Crystal & Symmetry & Case & Theory & Remark & Ionization energy [eV] & expt. \\
\hline
ordered Mo0.5W0.5S2 & - & free-standing 2D crystal & PBE & - & 5.85 & - \\
ferroelectric lithium metaniobate & - & (11-20) facet, t_film = 7.7 Å & PBEsol & - & 7.21 & - \\
SnPtS2TeSe & - & free-standing 2D crystal & LAK & - & 5.12 & - \\
ordered Si0.5Ge0.25Sn0.25 & #160 & (11-20) facet, H-terminated 4.1 Å slab & PBE & - & 5.05 & - \\
PtAsBr & P3m1 & sheet, 4 layers & PBEsol & doubtful & 4.15 & - \\
ZrO2 (zirconium(IV) oxide) & #137 & (100) facet, t_film = 9.0 Å & HSE06@PBE & - & 6.27 & - \\
InGaAlP3 & #44 & (010) facet, t_film = 5.9 Å & HSE06@PBE & - & 5.75 & - \\
PbBr2 (plumbous bromide) & #156 & free-standing 2D crystal, 2-layer stack & rVV10 & - & 6.99 & - \\
TiPdSi2 & #26 & (010) facet, t_film = 4.8 Å & PBE & - & 4.68 & - \\
Al2PAs & P3m1 & (11-20) surface, 11.9 Å film & HSEsol & - & 5.98 & - \\
Si2COS & #9 & (010) facet, t_film = 9.3 Å & PBE & - & 5.97 & - \\
Sn3SeTe2 & #164 & (10-10) facet, t_film = 15.1 Å & PBEsol & - & 4.28 & - \\
In2Ga2SeSTe2 & - & free-standing 2D crystal & rSCAN & doubtful & 5.71 & - \\
CdSnO3 (cadmium metastannate) & #62 & (001) facet, t_film = 5.6 Å & LAK & - & 6.56 & - \\
CdHgSeTe & #156 & (11-20) facet, t_film = 6.8 Å & PBEsol+D3(BJ) & - & 5.40 & - \\
Cu2InAlO4 & P-3m1 & (11-20) surface, 7.7 Å film & HSE06 & - & 5.29 & - \\
PbSn4Se5 & #139 & (100) facet, t_film = 8.5 Å & PBEsol & - & 4.52 & - \\
K2ClI & R-3m & (11-20) surface, 6.8 Å film & HSE06@PBE & - & 6.00 & - \\
PbS2 (lead disulfide) & #140 & (100) facet, t_film = 9.1 Å & PBEsol & - & 4.47 & - \\
GaBNP & #160 & (11-20) facet, t_film = 8.0 Å & HSE06@PBE & - & 5.69 & - \\
2H-tungsten(IV) telluride & - & free-standing 2D crystal, 3-layer stack & PBE & - & 4.60 & - \\
HfTiO4 & P-421m & (100) surface, 4.8 Å film & PBE & - & 7.78 & - \\
ordered Mg0.5Zn0.5O & #123 & (110) facet, t_film = 8.5 Å & PBE+D3 & - & 4.63 & - \\
r-boron nitride & #160 & free-standing 2D crystal, 2-layer stack & rev-vdW-DF2 & doubtful & 5.91 & - \\
zinc-blende cadmium monosulfide & - & (110) facet, t_film = 10.3 Å & PW91 & - & 5.98 & CdS (phase not stated): ionisation energy 6.7 eV (single crystal, (110) face, 1x1 surface) \\
Mg2SnO4 & Pbam & (010) surface, 9.8 Å film & PBEsol & - & 6.70 & - \\
ordered InP0.5As0.5 & #122 & (110) facet, t_film = 8.5 Å & PBE+D3(BJ) & - & 5.00 & - \\
Y2O3 & R-3c & (0001) surface, 7.5 Å film & HSE06@PBE & - & 5.41 & - \\
AlCl3 (aluminium trichloride) & #12 & free-standing 2D crystal, 1-layer slab & HSE06@PBE & - & 8.88 & - \\
ordered Mg0.25Zn0.75O & #38 & (010) facet, t_film = 11.7 Å & PBEsol & - & 5.97 & - \\
GaAlO3 & #148 & (10-11) facet, t_film = 4.0 Å & HSE06@PBE & - & 7.51 & - \\
M'-yttrium orthotantalate & #13 & (010) facet, t_film = 16.3 Å & HSE06@PBE & - & 8.85 & - \\